Compound	Symmetry	System	Method	Remark	Result
bare TiN(100) surface	-	F atom (bonded to W; one of 2 alike) of intact adsorbed WF6, surface concentration Γ = 0.86 nm⁻²	PBEsol ΔSCF on r²SCAN+rVV10 geometries	its lab check passed, but had no case like this	F 1s BE (vs. E<sub>F</sub>, one-point calibration to experiment) 683.78 eV
elemental rhodium (Rh)	Fm-3m, No. 225	randomly located carbon interstitial defects (C_i), concentration of 5.8 per 100 host sites	DFT (PBEsol)	-	d<sub>min</sub>(C–C) 2.83 Å; d<sub>min</sub>(C–Rh) 1.93 Å; d<sub>min</sub>(Rh–Rh) 2.56 Å
isolated Ta atom on suspended pristine bilayer SiO<sub>2</sub> (hexagonal)	-	-	rev-vdW-DF2 on r²SCAN+rVV10 geometries	the same calculation in r2SCAN+rVV10 missed its lab check	maximum binding energy over all sites, relative to the free atom (positive = bound) 2.11 eV
gaseous GaMe(PH3)	-	name: methyl(phosphine)gallium	ωB97M-V//ωB97X-D3(BJ)	not checked against measurements; a structure keeps a stray imaginary mode; more diffuse functions might bind the anion more; the ion is at best metastable	EA (adiabatic) -0.15 eV; first VDE of the corresponding monoanion 0.06 eV
α-Al<sub>2</sub>O<sub>3</sub> (0001) (hydroxylated, bridging OH: 15.3 nm⁻²)	-	N atom (in C6H18N3Zr; bonded to 2 C and Zr; one of 3 alike) of the adsorbed product of the step O-H* + Zr(NMe2)4 → O-Zr(NMe2)3* + HNMe2, surface concentration Γ = 0.73 nm⁻²	r²SCAN+rVV10	the product may have lower forms	d_N-C 1.44 Å; d_N-Zr 2.09 Å; perpendicular height above the outermost heavy atom of the adsorbate-free substrate 2.9 Å
purple plague (gold dialuminide)	-	-	DFT (r2SCAN)	not checked against measurements	spin-summed Fermi surface area 30.0 Å⁻²; Fermi velocity averaged over the Fermi surface 12.4 ×10⁵ m/s; N(E<sub>F</sub>) 0.293 states/(eV atom)
gaseous CCl	-	name: chloromethylidyne radical	ωB97X-D3(BJ)	-	q<sub>Hirshfeld</sub>(C) -0.09 e; q<sub>Hirshfeld</sub>(Cl) 0.09 e; Hirshfeld spin population ρ<sub>spin</sub>(C) 0.80; Hirshfeld spin population ρ<sub>spin</sub>(Cl) 0.20
α-quartz silicon(IV) oxide	-	carbon–oxygen complex (C<sub>Si</sub>–O<sub>i</sub>), charge +1, spin 1/2, about C1 symmetry, nucleus: O with 1 O at 1.33 Å, part of the defect and with the most spin	PBEsol on HSE06 geometries	-	a<sub>iso</sub>(¹⁷O) -18.5 MHz; anisotropic part b of the ¹⁷O hyperfine interaction (A∥ = a<sub>iso</sub> + 2b) -110 MHz; eQV_zz/h at the ¹⁷O nucleus 18.8 MHz; spin-up minus spin-down electron count in the atom's Voronoi cell 0.662 electrons
clean (110) surface of tungsten	-	reaction Hf(NEtMe)4 → C12H31HfN4* + H* (by C-H scission; Hf(NEtMe)4 = tetrakis(ethylmethylamido)hafnium) at a full inhibitor layer of (dimethylamino)trimethylsilane (bound by SiMe3(NMe2) → SiC5H14N* + ½ H2; 2.0 per nm²), supercell area 1.48 nm², p<sub>gas</sub> = 10 Pa	transition-state theory on r²SCAN+rVV10	not checked against measurements; assumes that the H is carried off; the inhibitors move aside, over an unknown barrier; with estimated vibrations	base-10 logarithm of the per-site net rate in s⁻¹ at 150 °C, assuming no competing reactions -12.6; base-10 logarithm of the per-site net rate in s⁻¹ at 250 °C, assuming no competing reactions -11.6; base-10 logarithm of the per-site net rate in s⁻¹ at 350 °C, assuming no competing reactions -10.9
Br-covered Cu(111) (1.1 Br atoms per nm² on the terrace)	-	etch step *Cu + *Br → CuBr(g) (the Cu is an adatom, and takes Br from the terrace), simulation cell with a 0.88 nm² cross-section parallel to the surface	RPBE//r²SCAN+rVV10	not checked against measurements	ΔE<sub>rxn</sub> including desorption of the products 1.50 eV; ΔE<sub>rxn</sub> (to adsorbed products) 0.01 eV; E<sub>des</sub> of the gaseous product 1.49 eV; energy of reaction forming the adsorbed product, lowest-energy structure found -0.17 eV; desorption energy of the gas-phase product from its most stable adsorbed configuration found 1.67 eV
SrPd<sub>5</sub>	P6/mmm, No. 191	DFT-r2SCAN optimised crystal structure	LAK	-	areal ballistic conductance for transport normal to the (0001) plane 0.806 ×10¹⁵ S/m²; areal ballistic conductance for transport normal to the (10-10) plane 0.554 ×10¹⁵ S/m²; areal ballistic conductance for transport normal to the (11-20) plane 0.562 ×10¹⁵ S/m²; areal ballistic conductance for transport normal to the (10-11) plane 0.780 ×10¹⁵ S/m²
amorphous In-Ga-Zn oxide (In:Ga:Zn = 1:4:1)	-	Ga atom (bonded to 4 O at 1.82 to 1.90 Å), defect-free, quenched sample 2	LAK on r²SCAN geometries	such values missed their lab check; a learned potential made the glass	⁷¹Ga QCC (C_Q) 15.5 MHz
interstitial B at the Σ3 (112)[1-10] symmetric tilt grain boundary in L12 Al3Sc	-	most stable site, solute coverage of 1 atom per 1.64 nm²	DFT (r2SCAN)	-	nearest Al neighbour distance from the B solute 2.12 Å; nearest Sc neighbour distance from the B solute 2.65 Å; Voronoi polyhedral volume of the B solute atom 10.3 Å³
adsorbed C<sub>2</sub>H<sub>6</sub> on Mo(321)	-	-	detailed balance with unit sticking on rev-vdW-DF2	this method missed its lab check on binding energies	log10 k<sub>des</sub> (s⁻¹) at 200 °C 11.0; log10 k<sub>des</sub> (s⁻¹) at 300 °C 11.6; log10 k<sub>des</sub> (s⁻¹) at 400 °C 11.9
SiH<sub>2</sub>Cl<sub>2</sub> adsorbed on H-terminated 4H-SiC(0001), with one H on each top Si atom	-	molecular adsorbate, areal density 1.02 nm⁻²	r²SCAN+rVV10	-	nearest nonbonded approach of adsorbate Cl to surface H 3.19 Å; largest change in Si–Cl bond distance upon adsorption 0.002 Å; largest change in Si–H bond distance upon adsorption 0.000 Å
gaseous Co(CO)2(NO)(PH3)	-	name: dicarbonyl(nitrosyl)(phosphine)cobalt	ωB97X-D3(BJ)	-	N–Co–P angle 113 °
clean tungsten (110) versus OH-terminated amorphous SiO<sub>2</sub> (4.1 OH/nm²)	-	initial uptake of trichloro(cyclopentadienyl)hafnium after the inhibitor acetic acid (100 Pa; a full layer wherever it stays), p<sub>precursor</sub> = 10 Pa	transition-state theory on r²SCAN+rVV10 (no better than guessing on published processes)	this method missed its lab check on sticking probabilities; first steps on ideal surfaces, not a film's selectivity; one patch of a glass that a learned potential made; the limits are for a further step that takes 1 s or no time; the slab has a lower form; this approach missed its lab check on selectivity; uptake on SiO2 may be too high; uptake on W(110) is rough	lower limit of log10 r<sub>uptake</sub>(W(110)) − log10 r<sub>uptake</sub>(SiO<sub>2</sub>) at 150 °C -23.3; lower limit of log10 r<sub>uptake</sub>(W(110)) − log10 r<sub>uptake</sub>(SiO<sub>2</sub>) at 250 °C -21.2; upper estimate of log10 of the uptake rate on W(110) relative to SiO<sub>2</sub> at 150 °C -16.2; upper estimate of log10 of the uptake rate on W(110) relative to SiO<sub>2</sub> at 250 °C -13.0
clean Si(100)-p(2×2) with buckled dimers	-	C atom (in C2H5; bonded to 3 H and C) of reacted GaEt3 (split into C4H10Ga (on Si) and C2H5 (on Si)), surface concentration Γ = 0.85 nm⁻²	r²SCAN ΔSCF on r²SCAN+rVV10 geometries	not checked against measurements; other products may be lower	C 1s core-level shift with respect to C bound to 3 H and one C in gas-phase triethylgallium -0.54 eV; initial-state part of the C 1s shift (relative to C bonded to 3 H and C in gaseous GaEt3) 1.14 eV; final-state (screening) part of the C 1s shift (relative to C bonded to 3 H and C in gaseous GaEt3) -1.68 eV
reaction MoBr* → Mo* + Br* on Si-terminated tetragonal MoSi2(112) precovered with 7.3 Si per nm²	-	1.24 nm² of surface per periodic cell	harmonic transition-state theory on optB88-vdW//rev-vdW-DF2	the same calculation in rev-vdW-DF2 missed its lab check on clean surfaces' barriers; the search may have missed a lower arrangement of the layer; only an estimate, as no saddle converged	log10 of the forward rate coefficient in s⁻¹ at 200 °C 8.0; log10 of the forward rate coefficient in s⁻¹ at 300 °C 8.7; log10 of the forward rate coefficient in s⁻¹ at 400 °C 9.3
atomic F adsorbed on Ni-terminated δ-Ni2Si(100) (axes b < a < c)	-	-	optB88-vdW//rev-vdW-DF2	the same calculation in rev-vdW-DF2 missed its lab check	E<sub>ads</sub> (negative if bound) -4.71 eV; reaction energy of formation from gaseous HF and gaseous H<sub>2</sub> -0.92 eV
amorphous-phase Ga<sub>2</sub>O<sub>3</sub>	-	O atom (bonded to 3 Ga; 3.35 Å from the defect) at an O vacancy holding one H (charge -1; as H on metal; the missing O was bonded to 3 Ga; nearest metals Ga at 1.7 Å, Ga at 1.8 Å, Ga at 2.5 Å, Ga at 3.0 Å and Ga at 3.7 Å)	DFT (r2SCAN)	such values missed their lab check; a learned potential made the glass; metals trap two of the electrons, and in HSE06 such forms are almost never as stable as charge +1	¹⁷O quadrupole coupling constant (C_Q) 5.88 MHz; asymmetry parameter η of the electric field gradient tensor 0.37
clean Si(001)-(2×1) with a top layer of Ge	-	reaction Ga (second layer) + Ge (top layer) → Ga (top layer) + Ge (second layer) (direct exchange between the top two layers; the two bonded atoms swap places directly, with no adatom or vacancy to help), cell cross-section 2.36 nm² parallel to the surface	rev-vdW-DF2//r²SCAN+rVV10	not checked against measurements	reaction energy (ΔE<sub>rxn</sub>) -0.62 eV; ΔE to the best-site product found -0.43 eV
gas-phase reaction Zr(nPr)(OMe)3 → ZrH(OMe)3 + propene	-	-	r²SCAN-D4//PBE0-D3(BJ)	not checked against measurements	ΔH‡_298K for a single step 116.3 kJ/mol
gas-phase dissociative electron attachment e⁻ + BMe2(OAc) → BMe2 + OAc⁻	-	-	CCSD(T)//ωB97X-D3(BJ)	not checked against measurements	thermochemical threshold E<sub>th</sub>(0 K) 2.54 eV